DFT results

Crystal  Space group  Case  Functional  Result  experiment
AsS3  P321  (11-20) surface  r²SCAN+rVV10  surface energy 0.12 J/m2  -
orthorhombic Cu1 Ni2 P2  Cmcm, No. 63  -  r²SCAN  magnetic moment 0.00 μB/atom  -
rhombohedral I3 In1 Pb1  R$\bar{3}$, No. 148  -  HSE06+D3  computed least direct gap 2.68 eV; computed band gap with spin-orbit coupling 1.97 eV; density 5.43 g/cm³; energy above competing phases 71 meV/atom  -
ZrNi2Zn3  Imm2  -  r²SCAN  shear modulus 62 GPa; Young's modulus 164 GPa  -
Hf2PtN  Cmcm  (010) surface  r²SCAN  surface energy 1.88 J/m2  -
trigonal B4 Cd2 Zr3  P$\bar{3}$m1, No. 164  -  r²SCAN  mean surface energy of the equilibrium shape 1.54 J/m²; share of the equilibrium shape on its main form of face 44 %; flatness of the equilibrium shape 2.02; elongation of the equilibrium shape 1; sphericity of the equilibrium shape 0.86; formation energy of a 5 nm particle -0.545 eV per atom  -
monoclinic Ag1 F6 V1  C2/m, No. 12  -  DD-r²SCANH with spin-orbit coupling  excess of the least direct gap over the band gap by DD-r2SCANH 0.00 eV  -
rhombohedral Bi3 Pt4 Sb5  R3, No. 146  -  r²SCAN  bulk modulus 106 GPa  -
Lu2Ni2O7  Fd-3m  neutral O vacancy  r²SCAN+U  energy of a vacancy of the most electronegative element 1.13 eV; change of the net moment by a vacancy 0.00 μB  -
rhombohedral F6 Ti1 Tl2  R$\bar{3}$m, No. 166  -  HSE  computed band gap 5.77 eV  -
tetragonal Ni2 O4 Th1  P4/nmm, No. 129  -  r²SCAN+U  density 8.38 g/cm³; energy above competing phases 139 meV/atom  -
rhombohedral Dy1 Ge1 Se3  R$\bar{3}$, No. 148  -  HSE06+D3  volume 25.7 Å³/atom  -
Li2Mg11Cd4Ge2Te18  C222  -  r²SCAN  bulk modulus 36 GPa  -
Ge2Se3  P-31m  -  HSE  magnetic moment 0.00 μB/atom  -
Pd2AuGa  P4/mbm  -  r²SCAN  bulk modulus 157 GPa  -
orthorhombic Cl1 F1 Nb2 O11 Ta3  Cmcm, No. 63  -  r²SCAN+D4  formation energy -2.92 eV/atom  -
cubic Cu6 O8 Zn1 (331) surface  Fm$\bar{3}$m, No. 225  -  r²SCAN  surface energy 0.95 J/m2  -
orthorhombic Al5 Co6 Mn1  Cmmm, No. 65  -  r²SCAN  root-mean-square Fermi velocity 3.14 10⁵ m/s; plasma frequency along a 3.88 eV; plasma frequency along b 2.76 eV; plasma frequency along c 1.72 eV  -
triclinic Ba5 Be1 O66 Ta24  P1, No. 1  compare: mixture  PBEsol against the same mixture relaxed again  energy in PBEsol above the mixture of its competing phases 8 meV per atom  -
tetragonal Ga2 Hg6 Se9  P$\bar{4}$n2, No. 118  -  HSE  volume 28.3 Å³/atom  -
cubic La3 O12 Sc5  Ia$\bar{3}$d, No. 230  -  HSE  formation energy -3.62 eV/atom  -
HgSi2O4  R-3m  -  HSE  computed least direct gap 3.48 eV; computed band gap with spin-orbit coupling 2.80 eV; density 3.34 g/cm³; energy above competing phases 40 meV/atom  -
AgF  Cmcm  -  rev-vdW-DF2  density 6.86 g/cm³; energy above competing phases 58 meV/atom  AgF (Fm-3m): density 7.076 g/cm³ (293 K)
tetragonal Ge4 Mo7 Si12 Ta1  I4/mmm, No. 139  -  r²SCAN  bulk modulus 204 GPa  -
hexagonal Ge2 N3 Ti4 (0001) surface  P6$_3$/mmc, No. 194  sites: 1  RPA, on RPBE's structures  adsorption energy of CO in the RPA -0.01 eV  -
YNi4In  Cmmm  -  r²SCAN  volume 15.0 Å³/atom  -
orthorhombic Cd1 In2 N4 Sn1  Pmc2$_1$, No. 26  -  r²SCAN  volume 15.6 Å³/atom  -
cubic Al1 Pa1 Ru2  Fm$\bar{3}$m, No. 225  -  r²SCAN  magnetic moment 0.00 μB/atom  -
orthorhombic Al1 Cr1 O5 Sr2  Ima2, No. 46  -  HSE  computed band gap 3.71 eV  -
tetragonal Al2 Au2 Ru1  I4/mmm, No. 139  -  r²SCAN  shear modulus 70 GPa; Young's modulus 185 GPa  -
orthorhombic La1 O4 Sc2 (100) surface  Cmcm, No. 63  -  r²SCAN  surface energy 1.21 J/m2  -
orthorhombic In5 Sr2 Zn3 (120) surface  Ibam, No. 72  -  r²SCAN  work function 3.77 eV  -